Simulation summary

compound & space group & method & remark & result \\
\hline
Ga5Al3Sb4As4 & #38 & DFT (r2SCAN) & - & hole mass (harmonic mean over directions) 0.134 m_e; highest zone-centre vibration of the computed cell 347.9 cm⁻¹; energy of mixing from Ga5Al3Sb8 and Ga5Al3As8 in the Amm2 structure 37.14 meV/atom \\
AsSeBr & #160 & PBEsol+D3(BJ) & - & hole mass (harmonic mean over directions) 0.644 m_e \\
ZnHgS2 & #122 & DFT (r2SCAN) & - & hole mass (harmonic mean over directions) 0.286 m_e; highest zone-centre vibration of the computed cell 316.0 cm⁻¹ \\
PbGaAlSe4 & P4/nbm & DFT (r2SCAN) & - & hole mass (harmonic mean over directions) 0.405 m_e \\
In2Ga3BP6 & #25 & DFT (PBEsol) & doubtful: the gap is so narrow that the bands may be inverted & hole mass (harmonic mean over directions) 0.216 m_e \\
PbCd4Te2Se3 & #8 & DFT (r2SCAN) & - & hole mass (harmonic mean over directions) 1.251 m_e; highest zone-centre vibration of the computed cell 192.5 cm⁻¹ \\
Ba3CaS4 & #65 & DFT-LDA & doubtful & hole mass (harmonic mean over directions) 0.507 m_e \\
ScAuO3 & Cmmm & DFT (PBEsol) & - & hole mass (harmonic mean over directions) 1.971 m_e; shear modulus (Hill average) 52.99 GPa; Young's modulus (Hill average) 142.8 GPa; Poisson's ratio (Hill average) 0.348; longitudinal speed of sound in a polycrystal 5.477 km/s; transverse speed of sound in a polycrystal 2.646 km/s \\
KIrS2 & #160 & MS0 & - & hole mass (harmonic mean over directions) 0.997 m_e \\
Rb6Au2IBr3 & #5 & DFT (r2SCAN) & doubtful & hole mass (harmonic mean over directions) 2.449 m_e \\
MgLu2HfO6 & #148 & DFT (PBEsol) & doubtful & hole mass (harmonic mean over directions) 4.007 m_e \\
Mg5OSe4 & #71 & DFT (PBEsol) & - & hole mass (harmonic mean over directions) 0.465 m_e \\
Zn2Cl3Br & #25 & r2SCAN+D3(BJ) & doubtful & hole mass (harmonic mean over directions) 1.396 m_e \\
Sr3La2O6 & I4/mmm & rVV10 & doubtful & hole mass (harmonic mean over directions) 1.484 m_e \\
LuSnSbTe4 & #160 & optB88-vdW & - & hole mass (harmonic mean over directions) 0.540 m_e \\
CsTl2NbTe4 & I-42m & DFT-LDA & doubtful & hole mass (harmonic mean over directions) 0.516 m_e \\